Task: estimate the PBE0@PBE result for a sheet of WSe2 (at the lattice parameters of WS2).
Answer: ionization energy 5.6 eV